First-principles data

At the PBEsol level, Pb₂CdSSe₂ in Imm2, No. 44 shows a volume of 25 Å³ per atom.